WC gives a (10-10)-oriented surface of N1 W1 (P6₃mc, No. 186) (10.0 Å thick layer) a mean density of states in a window of roughly ±0.4 eV centred on EF of 0.601 states/eV per atom.
rSCAN predicts that In1 Sb1 (remark: doubtful: it includes the strain energy of another functional's geometry) has a ΔHf of -0.24 eV per atom. When it is measured, the formation enthalpy is -30.5 kJ/mol (zincblende, 300 K).
PBE+D3(BJ) predicts that a (11-20)-oriented surface of rhombohedral Al₄C₃ (8.3 Å thick layer) has a calculated min. direct gap of 1.189 eV.
DFT (PBEsol) gives the (11-20) surface of 4H-ZnS (P63mc) (5.7 Å film) a calculated band gap of 2.69 eV. Measurements on bulk ZnS (4H, P63mc) find a band gap of 3.85 eV.
DFT (PBE) predicts that a (10-10)-oriented surface of N1 Zr1 (P6₃/mmc, No. 194) (11.0 Å thick layer) has a work function φ of 2.56 eV. Experimentally, N1 Zr1 (Fm-3m) has a work function of 3.9 eV.
DFT (PBEsol) gives a (11-20)-oriented surface of Al1 As1 B2 P2 (P3m1, No. 156) (10.0 Å thick layer) a work function φ of 4.63 eV.
PBE+D3 gives a (110) film of As1 In1 (thickness ≈ 9 Å, Sb substituted for the outermost As) a calculated min. direct gap of 0.673 eV.
r2SCAN meta-GGA gives a sheet of Mo1 S1 Se3 Te2 W2 (remark: doubtful) an electron affinity (EA) of 3.68 eV.